DFT results

When Re3Pt12Cu (space group P4/mmm) is calculated with MS-PBEl, the calculated band gap is 0.00 eV.

When Ni5AgCu4Bi2 (space group Cm) is calculated with HISS, the calculated band gap is 0.00 eV.